Simulation summary

| Compound | Case | observed | Method | Calculated smallest direct gap [eV] |
|---|---|---|---|---|
| cubic gallium(III) antimonide | -1.6% [001] uniaxial strain | unstrained GaSb (sphalerite, F-43m): band gap 0.72 eV | GW (G₀W₀@PBE) | 0.982 |